Task: estimate the PBEsol result for Al0.75Sc0.25N (wurtzite), Ca content 2.08% and Zr content 2.08% of cation sites (σ = 0, Al34Sc12ZrCaN48 SQS (one configuration), homogeneous P reversal, wurtzite → h-BN-like → inverted wurtzite) (remark: the same calculation in r2SCAN+rVV10 missed its lab check; real films switch at far lower fields).
Answer: E_c,int from the path's maximum slope, forward direction 12.9 MV/cm and theoretical intrinsic coercivity from the steepest slope of the polarization-reversal path, backward 12.0 MV/cm

Task: estimate the r2SCAN molecular dynamics result for one impact of a neutral 25 eV Ar atom on structurally rearranged amorphous Si3N4 surface bearing NH2 and NH groups (incident along the normal, aimed at a point 0.1 Å from the highest Si atom, on a line that passes 0.60 Å from H 0.7 Å above the top and 0.66 Å from N at the top, slab at 0 K, depths below the host's highest atom, negative above it) (remark: the total energy wasn't well conserved; one trajectory, not a mean; a learned potential made the glass).
Answer: ΔPE at 1.2 fs -0.01 eV, ΔPE at 7.1 fs 0.08 eV, ΔPE at 13 fs 1.02 eV, ΔPE at 19 fs 4.43 eV, ΔPE at 24.1 fs 7.67 eV and ΔPE at 26.5 fs 7.65 eV

Task: estimate the ωB97M-V//ωB97X-D3(BJ) result for the gas-phase H + TiCl3 abstraction product complex before dissociation into TiCl2 and HCl (spin triplet) (remark: not checked against measurements).
Answer: ΔH_298 with respect to the isolated reactants -57.7 kJ mol⁻¹

Task: estimate the DD-PBE0 on HSE06 geometries result for a F_{O}-Va_{Ga} pair in monoclinic gallia (charge +1, spin 3/2, on the Ga site with 4 O at a mean 1.84 Å and the O site with 3 Ga at a mean 1.91 Å, about Cs symmetry, nucleus: O with 2 Ga at 1.87 to 1.99 Å, with the most spin, mean of 2 alike) (remark: the ground state is unsure).
Answer: ¹⁷O isotropic hyperfine coupling constant -18.6 MHz, A_dip(¹⁷O) (A∥ = A_iso + 2A_dip) -44.0 MHz, quadrupolar coupling constant χ of oxygen-17 -13.5 MHz and Voronoi spin population of the atom 0.897 electrons

Q: What does transition-state theory with Eckart tunneling on ωB97M-V//ωB97X-D3(BJ) give for the gas-phase abstraction Ru(cymene)(tmm) + OH → Ru(cyclo[C(CH(CH2)(CH3))CHCHC(CH3)CHCH])(tmm) + H2O (cymene: p-cymene, tmm: trimethylenemethane) (remark: not checked against measurements)?
A: The log10 of the per-collision reaction probability at 100 °C in the high-pressure limit is -4.4, the log10 of the per-collision reaction probability at 200 °C in the high-pressure limit is -4.4, the log10 of the per-collision reaction probability at 300 °C in the high-pressure limit is -4.4 and the log10 of the per-collision reaction probability at 400 °C in the high-pressure limit is -4.4.

Q: What does r2SCAN+rVV10 give for one Kr atom in SiO2 in non-crystalline form (bottleneck geometry for a single cell: centre to nearest atom of the empty glass 2.05 Å, ring composition 8 Si and 8 O, shortest guest–glass separation Kr···O 2.69 Å) (remark: not checked against measurements; a learned potential made the glass)?
A: The permeation barrier (highest point on the lowest-barrier path through the glass, relative to the free gas) is 1.62 eV, the E_a for diffusion (highest transition state on the easiest route through the glass vs. the most stable site) is 1.95 eV and the ΔE_ZPE for the barrier to permeation is 0.02 eV.

Task: estimate the r2SCAN+rVV10 result for single Pt atom on freestanding 1H-MoS2 monolayer with two adjacent S column vacancies (four S atoms missing) (adatom binding site, substrate supercell of 77 atoms).
Answer: top filled electronic level, measured from the vacuum level on the side where the atom sits -5.74 eV and LUMO energy relative to the vacuum level on the atom's side -5.10 eV

Task: estimate the scalar-relativistic ωB97M-V result for a free pair of neutral helium and osmium atoms (most stable electronic state found within the spin-unrestricted approach) (remark: unlike r2SCAN's).
Answer: net number of unpaired spins at a separation of 0.35 Å 2, net number of unpaired spins at a separation of 0.4 Å 2, net number of unpaired spins at a separation of 0.45 Å 2, net number of unpaired spins at a separation of 0.5 Å 2, net number of unpaired spins at a separation of 0.6 Å 2 and net number of unpaired spins at a separation of 0.7 Å 2

Q: What does r2SCAN give for S on Si's site at the stacking fault on (0001) in TaSi2 (P6222) (with a shift of 1/6[2-1-10])?
A: The Bader charge of S at the site nearest the fault plane is -1.09 e, the distance between sulfur and its closest atom, for S on the site nearest the fault plane is 2.549 Å, the sulfur Bader net charge away from the fault (bulk-like site) is -1.08 e, the nearest-neighbor distance of S far from the fault is 2.545 Å and the relaxation volume Ω_rel in the bulk-like region distant from the fault is -0.2 Å^3.

Task: estimate the r2SCAN-D4//ωB97X-D3(BJ) result for the gas-phase ion-pair formation e⁻ + ZrCpMe2 → ZrMe2⁺ + Cp⁻ + e⁻ (remark: not checked against measurements).
Answer: 0 K thermochemical limit for the reaction 8.82 eV

Q: What does r2SCAN ΔSCF on r2SCAN+rVV10 geometries give for an O atom (in Cl2HMoO2; bonded to Mo; accepting an H bond from O) of reacted MoO2Cl2 (split into Cl2MoO (on Ge and H) and O (on Ge and Si)) on Si0.5Ge0.5(100) slab with one Si-bound OH and one Ge-bound H per dimer, alternating between the two sides of the row (adsorption density 0.82 nm⁻²) (remark: not checked against measurements; one random arrangement of the alloy; other products may be lower; less sure, as electrons probably drifted into a level that the hole pulls down)?
A: The O 1s core-electron binding energy shift (ΔCEBE) relative to O bound to Mo in an isolated MoO2Cl2 molecule is -2.78 eV and the O 1s BE shift due to final-state effects, referenced to O bound to Mo in MoO2Cl2 vapor is -2.15 eV.

Q: What does ωB97M(2)//PBE0-D3(BJ) give for the gas-phase reaction Sn(NHMe)4 → SnH(NHMe)3 + HN=CH2 (remark: not checked against measurements)?
A: The Δ‡H at 298 K (one step) is 234.9 kJ mol⁻¹.

Task: estimate the LAK on r2SCAN geometries result for an O atom (bonded to 2 In and 1 Ga; 3.81 Å from the defect) at an O vacancy (charge 0; the missing O was bonded to 3 In and 1 Ga; nearest metals Ga at 1.7 Å, In at 2.2 Å, In at 2.5 Å, In at 2.6 Å and Zn at 3.1 Å) in amorphous multicomponent oxide with In, Ga and Zn cations in a mole ratio of 1:3:2 (remark: such values missed their lab check; a learned potential made the glass).
Answer: oxygen-17 quadrupolar coupling C_Q 4.26 MHz

Task: estimate the r2SCAN+rVV10 result for the reaction Zn* + 2 F* + 2 SiCl4(g) → ZnCl2(g) + 2 SiFCl3(g) at the added Zn atom (originally bonded to 5 F) on (110) surface of ZnF2 with one extra ZnF2 unit (simulation cell with a 1.65 nm² cross-section parallel to the surface) (remark: this method missed its lab check on which materials etch).
Answer: energy of the overall reaction per atom removed 0.16 eV

Q: What does LAK ΔSCF on r2SCAN geometries give for a random atom in a-In-Zn-O (cation ratio In:Zn = 2:1) (defect-free) (remark: not checked against measurements; a learned potential made the glass)?
A: The Zn 2p XPS binding-energy shift from the element's mean in the defect-free film (4-site average) is -0.35 eV, the lowest of 4 site-resolved zinc 2p binding-energy shifts, with the zinc mean in the defect-free film taken as zero is -0.55 eV, the Zn 2p core-level shift (CLS) from the mean Zn 2p BE of the defect-free film, maximum across 4 sites is -0.09 eV and the 1σ scatter in ΔE_B(Zn 2p) over 4 sites is 0.21 eV.

Task: estimate the r2SCAN on r2SCAN+rVV10 geometries result for a surface F atom (bonded to Hf of the adsorbate; level with the adsorbate-free surface's top heavy atom) beside reacted HfCl4 (split into Cl3Hf (on F, O and Zn) and Cl (on Zn)) on fluorinated wurtzite ZnO(10-10), with 11.9 F per nm² (coverage 0.75 per nm²) (remark: the surface is metastable, as it has a lower form; other products may be lower).
Answer: ground-state partial charge on F from Bader analysis -0.73 e and q_Bader(F) with the core hole (hole charge included) 0.00 e

Task: estimate the r2SCAN+rVV10 result for ZnO (wurtzite), Na content 16.7% and Ga content 16.7% of cation sites (relaxed lattice parameters and positions (zero stress), one Zn32Na8Ga8O48 SQS, no configurational averaging).
Answer: average Born effective charge of O perpendicular to the c axis -1.99 e and mean c-axis Born effective charge of O -2.03 e

Q: What does RPBE-D3//r2SCAN+rVV10 give for Hf(NMe2)4 adsorbed on amorphous HfO2 with 6.7 OH per nm² (coverage 0.84 × 10¹⁴ cm⁻², molecular state) (remark: not checked against measurements; one small patch, and a learned potential made the glass; at best metastable, as a reacted form is lower in r2SCAN+rVV10; a bond of the surface opens)?
A: The adsorption energy (negative if bound) is -1.83 eV.

Task: estimate the r2SCAN+rVV10 on rescaled r2SCAN geometries result for B trapped at a vacancy of Si in NiSi (Pnma) (B next to 6 Ni and 2 Si) (remark: not checked against measurements).
Answer: interstitial B–vacancy binding energy without zero-point correction (positive = attractive) 2.55 eV and energy released when the vacancy captures an interstitial B atom (positive if exothermic, with r²SCAN zero-point correction) 2.58 eV

Q: What does ωB97M-V//ωB97X-D3(BJ) give for the gas-phase ligand-exchange reaction Pt(CH3)2(CO)2 + SiH2Cl2 → Pt(CH3)Cl(CO)2 + SiH2ClCH3 (remark: not checked against measurements; part of the path wasn't followed, so the barrier may be higher)?
A: The ΔH‡ (298 K, singlet path, vs. separated reactants) is 160.7 kJ mol⁻¹.

Task: estimate the BEEF-vdW on rev-vdW-DF2 geometries result for an ordered monolayer of the thiol C8H18S (R-SH → RS* + ½ H2, R = octyl) on bare Rh(111) surface (Γ = 4.02 molecules nm⁻², 1/cell) (remark: this kind of calculation missed its lab check; such changes were mostly too negative).
Answer: WF shift vs. uncoated substrate -1.44 eV

Q: What does a collision-limit estimate on PBE0-D3(BJ) give for the gas-phase reaction ZnCl(OH) → Zn(OH) + Cl (remark: not checked against measurements)?
A: The maximum possible log10 k∞ at 200 °C, k∞ in s⁻¹ is -30.9, the maximum possible log10 k∞ at 300 °C, k∞ in s⁻¹ is -22.6 and the maximum possible log10 k∞ at 400 °C, k∞ in s⁻¹ is -16.8.

Task: estimate the HSE06 (relaxed in HSE06) result for oxygen vacancy in amorphous Ga–Zn–O (Ga:Zn = 2:1) (168-atom supercell, sample 3, E_F at the CBM, referenced to ½O2) (remark: a learned potential made the glass; not checked against measurements).
Answer: site-minimum formation energy, charge +2 3.16 eV and site-minimum formation energy, charge 0 2.97 eV

Task: estimate the PBEsol result for the Σ3 (110) twist grain boundary in rock-salt ZrN (remark: not checked against measurements).
Answer: separation energy 3.02 J/m^2

Q: What does rev-vdW-DF2 give for NF3 adsorbed on TiN(111), with a full layer of O in the places of the next N, and H on one O in three (coverage 1.08 per nm², reacted: split into NF2 (on Ti) and F (on Ti), 1 F-N bond opened) (remark: not checked against measurements; an idealized termination; other products may be lower)?
A: The energy change on reactive adsorption of the gas-phase molecule (negative if exothermic) is -3.03 eV.

Q: What does ωB97M-V/SMD//B3LYP-D4 give for the first transition state (TS1) in the aqueous reaction of F⁻ with Sn(OH)2F-OSn(OH)3 (SnO2 model cluster, Sn-O scission) (3 further explicit waters, etchant at 1 mol/L, a path on which the metal first binds the new group; at this point: Sn-F forms)?
A: The Wiberg index of the scissile Sn–O bond to the leaving group is 0.41, the IAO atomic charge at the Sn centre is 2.01 e, the IAO partial charge of the leaving oxygen atom is -0.86 e and the Wiberg bond order (WBO) of the forming tin–fluorine bond is 0.06.

Task: estimate the r2SCAN result for an O atom (bonded to 4 Zn; 2.34 Å from the defect) at interstitial H (charge +1; as a hydroxyl; nearest metals Zn at 2.5 Å, Zn at 2.6 Å, Zn at 2.6 Å, Zn at 2.7 Å and Zn at 2.7 Å) in a-In-Zn-O (cation ratio In:Zn = 1:1) (remark: not checked against measurements; a learned potential made the glass; the structure isn't a minimum in HSE06; includes a lasting rearrangement of the glass; without the cell's charged background, about 0.2 eV higher per unit of positive charge; with the core hole its sign may differ).
Answer: initial-state contribution to the O 1s binding energy shift from the average over O atoms in the defect-free film 0.48 eV and initial-state contribution to the O 1s binding energy shift, referenced to the same atom with no defect present 0.09 eV

Q: What does PBE0-D3(BJ)//ωB97X-D3(BJ) give for the gas-phase electron-impact dissociative ionization e + Rh(NH2)(OAc)2 → Rh(NH2)(OAc)⁺ + OAc + 2e (remark: not checked against measurements)?
A: The 0 K thermochemical limit for the reaction is 10.85 eV.

Q: What does PBEsol on r2SCAN geometries give for the anti-phase boundary on the (110) plane in cadmium telluride (F-43m) (laterally displaced from the ideal geometry, in-plane biaxial strain ε = −2%) (remark: not checked against measurements)?
A: The fault energy per unit area is 929 mJ/m².

Task: estimate the r2SCAN result for Si-doped GaN (P63mc, 1.39% of N sites substituted, 6.1×10²⁰ cm⁻³) (neutral dopants arranged periodically, fixed undoped r2SCAN cell, without spin-orbit interaction) (remark: not checked against measurements; the valence band edge is ill-defined).
Answer: energy shift on doping of the lowest component of the split valence band maximum in the majority-spin channel -0.069 eV, spectral weight of the lowest level of the split valence band edge (majority spin) 74 %, dopant-induced shift ΔE of the second-lowest sublevel of the majority-spin valence-band edge 0.653 eV and spectral weight of the second-lowest-energy component of the split valence band maximum in the majority-spin channel 17 %

Q: What does r2SCAN+rVV10 give for Si2H6 adsorption on Ge(100)-2×1 with a single H on each atom of every dimer (coverage 0.78 × 10¹⁴ cm⁻², molecular state)?
A: The shortest non-bonded adsorbate Si to surface H distance is 2.84 Å, the largest change in d(Si–Si) from the free to the adsorbed molecule is 0.014 Å and the largest Δd(Si-H) on adsorption is 0.004 Å.

Task: estimate the PBE0-D3(BJ)//ωB97X-D3(BJ) result for the gas-phase electron-impact dissociative ionization MgBr(NH2) + e⁻ → Br⁺ + Mg(NH2) + 2e⁻ (remark: not checked against measurements).
Answer: 0 K thermochemical limit for the reaction 15.89 eV